Task: estimate the r2SCAN+rVV10 result for WP$_2$Se$_7$ (P1).
Answer: density ρ 4.99 g/cc, energy above the lowest-energy combination of other phases 41 meV/atom and cohesive energy E$_c$ 3.62 eV atom⁻¹

Task: estimate the r2SCAN result for ScIn5O4 (P2/m).
Answer: density ρ 6.44 g/cc, energy above the lowest-energy combination of other phases 65 meV/atom, cohesive energy E$_c$ 4.41 eV atom⁻¹ and D(E$_F$) 0.16 per eV per atom

Task: estimate the r2SCAN+rVV10 result for RbMn$_2$AsTe (I4mm).
Answer: density ρ 4.88 g/cc, energy above the lowest-energy combination of other phases -13 meV/atom and cohesive energy E$_c$ 3.43 eV atom⁻¹

Task: estimate the r2SCAN result for La3Ru7 (P321).
Answer: density ρ 9.26 g/cc, energy above the lowest-energy combination of other phases 73 meV/atom, cohesive energy E$_c$ 5.66 eV atom⁻¹ and D(E$_F$) 0.69 per eV per atom

Task: estimate the r2SCAN result for W$_3$Ge$_2$ (I4/mmm).
Answer: density ρ 15.11 g/cc, energy above the lowest-energy combination of other phases 94 meV/atom, cohesive energy E$_c$ 6.24 eV atom⁻¹ and D(E$_F$) 0.28 per eV per atom

Q: What does r2SCAN give for InZr$_3$N$_5$ (C2/m)?
A: The density ρ is 6.28 g/cc, the energy above the lowest-energy combination of other phases is 66 meV/atom and the cohesive energy E$_c$ is 6.18 eV atom⁻¹.

Task: estimate the r2SCAN+U result for MnBO$_3$ (C2/c).
Answer: density ρ 4.14 g/cc

Q: What does r2SCAN+rVV10 give for zinc blende LiI?
A: The density ρ is 3.47 g/cc, the energy above the lowest-energy combination of other phases is -936 meV/atom and the cohesive energy E$_c$ is 2.90 eV atom⁻¹.
When LiI (Fm-3m) is measured, the density is 4.06 g/cm³ (298 K) and the cohesive energy is 128.5 kcal/mol.

Task: estimate the r2SCAN result for InVO4 (C2/c).
Answer: density ρ 5.16 g/cc and cohesive energy E$_c$ 5.30 eV atom⁻¹
In experiments on InVO4 (phase not stated), the density is 4.61 g/cm³ (crystalline phase).

Task: estimate the r2SCAN result for Al$_{17}$O$_{21}$N$_3$ (P1).
Answer: density ρ 3.70 g/cc, energy above the lowest-energy combination of other phases 52 meV/atom and cohesive energy E$_c$ 6.31 eV atom⁻¹

Q: What does r2SCAN+U give for CoHf$_2$O$_5$ (Cc)?
A: The density ρ is 8.38 g/cc and the energy above the lowest-energy combination of other phases is 77 meV/atom.

Task: estimate the r2SCAN result for Zr$_3$C (R$\bar{3}$c).
Answer: density ρ 6.22 g/cc, energy above the lowest-energy combination of other phases 105 meV/atom, cohesive energy E$_c$ 6.62 eV atom⁻¹ and D(E$_F$) 0.79 per eV per atom

Q: What does PBEsol give for Ba$_3$Fe$_2$ZrTi$_2$Ge$_2$N$_6$ (P4/nmm)?
A: The density ρ is 6.29 g/cc, the energy above the lowest-energy combination of other phases is 33 meV/atom and the D(E$_F$) is 0.32 per eV per atom.

Q: What does r2SCAN+rVV10 give for Pt$_2$GaSe$_5$F (P$\bar{1}$)?
A: The density ρ is 7.89 g/cc, the energy above the lowest-energy combination of other phases is 36 meV/atom and the cohesive energy E$_c$ is 4.12 eV atom⁻¹.

Task: estimate the r2SCAN result for CaMn$_3$Ge (Pmma).
Answer: density ρ 4.87 g/cc, energy above the lowest-energy combination of other phases 38 meV/atom, cohesive energy E$_c$ 3.46 eV atom⁻¹ and D(E$_F$) 0.32 per eV per atom

Task: estimate the r2SCAN result for BaGe2 (P-3m1).
Answer: density ρ 5.60 g/cc, energy above the lowest-energy combination of other phases 26 meV/atom, cohesive energy E$_c$ 3.87 eV atom⁻¹ and D(E$_F$) 0.10 per eV per atom
In the lab, BaGe2 (orthorhombic BaSi2 type, Pnma) shows a density of 5.14 g/cm³.

Task: estimate the r2SCAN result for Cs$_3$AgI$_2$ (P$\bar{3}$m1).
Answer: density ρ 3.70 g/cc, energy above the lowest-energy combination of other phases 64 meV/atom, cohesive energy E$_c$ 2.36 eV atom⁻¹ and D(E$_F$) 0.10 per eV per atom

Q: What does r2SCAN give for Cu$_4$WO$_5$ (I4)?
A: The density ρ is 6.62 g/cc, the energy above the lowest-energy combination of other phases is 42 meV/atom and the cohesive energy E$_c$ is 4.97 eV atom⁻¹.

Q: What does r2SCAN+rVV10 give for SrTe (I$\bar{4}$3m)?
A: The density ρ is 5.32 g/cc, the energy above the lowest-energy combination of other phases is 246 meV/atom and the cohesive energy E$_c$ is 4.02 eV atom⁻¹.
Experiment gives SrTe (Fm-3m) a cohesive energy of 660 kJ/mol (heats of formation). Experiment gives SrTe (rock-salt, Fm-3m) a density of 4.83 g/cm³.

Q: What does r2SCAN+rVV10 give for AlO(NO$_3$) (Pca2$_1$)?
A: The density ρ is 2.73 g/cc, the energy above the lowest-energy combination of other phases is 37 meV/atom and the cohesive energy E$_c$ is 4.81 eV atom⁻¹.

Q: What does r2SCAN give for Lu$_2$Si$_2$O$_7$ (C2/m)?
A: The density ρ is 6.20 g/cc, the energy above the lowest-energy combination of other phases is -20 meV/atom and the cohesive energy E$_c$ is 6.89 eV atom⁻¹.
Measurements on it find a density of 6.23 g/cm³ (thortveitite type, monoclinic).

Q: What does r2SCAN+U give for NiCr$_2$ZrO$_6$ (R3)?
A: The density ρ is 5.52 g/cc and the energy above the lowest-energy combination of other phases is 73 meV/atom.

Task: estimate the r2SCAN result for TiWSn2 (P-3m1).
Answer: density ρ 8.09 g/cc, energy above the lowest-energy combination of other phases 105 meV/atom and D(E$_F$) 0.30 per eV per atom

Q: What does r2SCAN give for InMo$_3$N$_5$ (Cmcm)?
A: The density ρ is 8.21 g/cc, the energy above the lowest-energy combination of other phases is 287 meV/atom, the cohesive energy E$_c$ is 4.98 eV atom⁻¹ and the D(E$_F$) is 0.42 per eV per atom.

Q: What does r2SCAN give for CsMoN$_2$ (Fd$\bar{3}$m)?
A: The density ρ is 5.20 g/cc, the energy above the lowest-energy combination of other phases is 6 meV/atom, the cohesive energy E$_c$ is 4.56 eV atom⁻¹ and the D(E$_F$) is 0.35 per eV per atom.

Task: estimate the r2SCAN result for MgTiNb$_2$ (Pm).
Answer: density ρ 5.69 g/cc, energy above the lowest-energy combination of other phases 23 meV/atom, cohesive energy E$_c$ 4.79 eV atom⁻¹ and D(E$_F$) 1.01 per eV per atom

Task: estimate the r2SCAN+rVV10 result for Sn2VO4F (P21/c).
Answer: density ρ 4.87 g/cc, energy above the lowest-energy combination of other phases 117 meV/atom and cohesive energy E$_c$ 5.13 eV atom⁻¹

Q: What does r2SCAN+rVV10 give for GeW$_2$S$_6$ (P$\bar{3}$m1)?
A: The density ρ is 6.27 g/cc, the energy above the lowest-energy combination of other phases is 73 meV/atom and the cohesive energy E$_c$ is 5.04 eV atom⁻¹.

Q: What does r2SCAN+U give for Mn$_2$MoF$_7$ (C222$_1$)?
A: The density ρ is 4.19 g/cc and the energy above the lowest-energy combination of other phases is 22 meV/atom.

Q: What does r2SCAN give for Mg2Sc2O5 (P21/c)?
A: The density ρ is 3.91 g/cc, the energy above the lowest-energy combination of other phases is 59 meV/atom and the cohesive energy E$_c$ is 6.26 eV atom⁻¹.

Task: estimate the r2SCAN result for LaMgTiN$_3$ (Cmcm).
Answer: density ρ 5.48 g/cc, energy above the lowest-energy combination of other phases 364 meV/atom and cohesive energy E$_c$ 5.30 eV atom⁻¹

Q: What does r2SCAN+rVV10 give for CuAl$_2$Sn$_2$P$_5$ (C2)?
A: The density ρ is 3.93 g/cc, the energy above the lowest-energy combination of other phases is 6 meV/atom and the cohesive energy E$_c$ is 3.99 eV atom⁻¹.